First-principles data

compound	system	theory	remark	result
structurally distorted (100)-oriented cubic TaN with a bare surface	surface Ta atom (bonded to 5 N, and to 2 C of the adsorbate; 0.1 Å below the adsorbate-free surface's top heavy atom; one of 2 alike) beside intact adsorbed dicobalt hexacarbonyl tert-butylacetylene, adsorption density 0.65 nm⁻²	r²SCAN on r²SCAN+rVV10 geometries	the thin slab distorts; the surface is metastable, as it has a lower form; a lower magnetic state wasn't used; partly dissociated, with a bond stretched by over 18%	Bader charge of Ta (ground state) 2.06 e; Bader charge of Ta (with the core hole, counting its charge) 1.57 e
clean Ta(110)	surface Ta atom (bonded to H and 10 Ta; level with the adsorbate-free surface's top heavy atom; one of 2 alike) beside the adsorbed product of the step BH3 → BH2* + H*, adsorption density 0.81 nm⁻²	r²SCAN on r²SCAN+rVV10 geometries	the product may have lower forms	Bader charge of Ta (ground state) 0.09 e; Bader charge of Ta (with the core hole, counting its charge) -0.61 e; range of the initial-state Ta 4f7/2 shifts over the like atoms (highest less lowest) 0.16 eV
bare Co(0001)	Ta atom (in Cl4Ta; bonded to 4 Cl, and to 2 Co of the surface) of the adsorbed product of the step TaCl5 → TaCl4* + Cl*, coverage 1.19 per nm²	r²SCAN on r²SCAN+rVV10 geometries	the product may have lower forms	Bader charge of Ta (ground state) 1.85 e; Bader charge of Ta (with the core hole, counting its charge) 1.33 e; local spin moment of Ta (ground state) -0.37 μB; local spin moment of Ta (with the core hole) -1.09 μB; adsorbate's gain of Bader electrons with the core hole (which overstates the charge transfer) 1.33